DFT results

- monoclinic Sn3Ru5Mg2 (C2/m): derived from the RPA on formation and cohesion (on PBEsol's orbitals) formation energy per magnesium atom in the random phase approximation -0.94 eV